Calculated properties

Crystal & System & Method & Longest carbon-oxygen bond length in the adsorbate [Å] & Carbon–hydrogen bond length in the adsorbate [Å] \\
\hline
Mo(acac)3 adsorbed on Mo(110) precovered with 3.4 C2H5 per nm² & 1.75 nm² cell, acac: acetylacetonate & rev-vdW-DF2 & 1.41 & 1.16 \\